DFT results

At the r2SCAN+rVV10 with HSE06 band edges level, BaSnO<sub>3</sub>(110) (Pm-3m) with a SrP(10-10) (P-62m) overlayer shows a valence band discontinuity ΔE<sub>v</sub> (positive if higher in the film) of 2.49 eV and a conduction band discontinuity ΔE<sub>c</sub> (positive if higher in the film) of 1.04 eV.
According to r2SCAN+rVV10, the W(100) (Im-3m)/Y<sub>4</sub>C<sub>5</sub>(110) (Pbam) interface has an interface separation energy of 3.51 J/m², a minimum distance across the interface d<sub>min</sub> of 2.00 angstrom and a V<sub>CPD</sub> of 0.730 eV.
At the r2SCAN meta-GGA level, HfIn on amorphous Al2O3 (remark: a learned potential made the glass; this method failed a lab check: effective work function on HfO₂) shows an effective workfunction Φ<sub>eff</sub> of 3.79 eV.
At the r2SCAN+rVV10 level, the Pd<sub>4</sub>Se(100) (P-42<sub>1</sub>c)/OsAl<sub>2</sub>(110) (I4/mmm) interface shows a minimum distance across the interface d<sub>min</sub> of 2.32 angstrom and an interface dipole of 0.118 eV.
At the r2SCAN+rVV10 level, the CuAl(10-1) (C2/m)/CdS(10-10) (P6<sub>3</sub>mc) interface (remark: this method failed a lab check: work of separation) shows an interface separation energy of 1.16 J/m².
At the r2SCAN+rVV10 with HSE06 band edges level, P63/mmc Zr(0001) on R-3m NaLuS2(0001), fit 3 (remark: this method failed a lab check: a barrier's change between two metals on one substrate) shows an electron injection barrier of 2.00 eV and a hole injection barrier of 1.25 eV.
According to r2SCAN+rVV10 with HSE06 band edges, Na<sub>3</sub>P(0001) (P6<sub>3</sub>/mmc) with a BaMg<sub>2</sub>Bi<sub>2</sub>(0001) (P-3m1) overlayer has a valence band discontinuity ΔE<sub>v</sub> (positive if higher in the film) of 1.15 eV and a conduction band discontinuity ΔE<sub>c</sub> (positive if higher in the film) of 0.566 eV.
At the a dielectric-dependent hybrid+SOC level, the K<sub>x</sub>Na<sub>1−x</sub>TaO<sub>3</sub> (x = 0.5)/SrTiO<sub>3</sub> heterojunction grown on SrTiO<sub>3</sub>(001) (remark: this method failed a lab check: barrier for electrons) shows a conduction band discontinuity ΔE<sub>c</sub> (positive if higher in the second layer) of -0.105 eV.
According to r2SCAN+rVV10, Fm-3m Al(100) on Pca21 CoAsS(010) (remark: this method failed a lab check: work of separation) has an interface separation energy of 1.58 J/m².
At the r2SCAN+rVV10 with HSE06 band edges level, I4/mmm Ca4Sb2O(001) on Fd-3m Ge(111) shows a valence band discontinuity ΔE<sub>v</sub> (positive if higher in the film) of -1.11 eV and a conduction band discontinuity ΔE<sub>c</sub> (positive if higher in the film) of -0.415 eV.
At the r2SCAN+rVV10 with HSE06 band edges level, CdTe(110) (F-43m) with a CaF<sub>2</sub>(110) (Fm-3m) overlayer shows a valence band discontinuity ΔE<sub>v</sub> (positive if higher in the film) of -4.54 eV and a conduction band discontinuity ΔE<sub>c</sub> (positive if higher in the film) of 3.66 eV.
According to r2SCAN+rVV10, P63/mmc InSe(0001) on Fm-3m RbI(100) has an interface separation energy of 0.195 J/m², a minimum distance across the interface d<sub>min</sub> of 3.80 angstrom and an interface dipole of 0.262 eV.
According to r2SCAN+rVV10, the BaTiO<sub>3</sub>(100) (P4mm)/BaZrN<sub>2</sub>(001) (P4/nmm) interface has an interface separation energy of 3.14 J/m², a minimum distance across the interface d<sub>min</sub> of 2.03 angstrom and an interface dipole of 3.39 eV.
At the r2SCAN+rVV10 level, the AlB<sub>2</sub>(10-12) (P6/mmm)/ZrIr<sub>3</sub>(100) (Pm-3m) interface shows an interface separation energy of 5.39 J/m², a minimum distance across the interface d<sub>min</sub> of 2.15 angstrom and a V<sub>CPD</sub> of -1.22 eV.
According to r2SCAN+rVV10, Pa-3 PtAs2(110) on I-42d CuInS2(101) has an interface separation energy of 0.932 J/m², a minimum distance across the interface d<sub>min</sub> of 2.38 angstrom and an interface dipole of -0.412 eV.
According to r2SCAN+rVV10, the AgAlS<sub>2</sub>(101) (I-42d)/NbRuSb(110) (F-43m) interface has an interface separation energy of 1.68 J/m², a minimum distance across the interface d<sub>min</sub> of 2.45 angstrom and an interface dipole of 0.486 eV.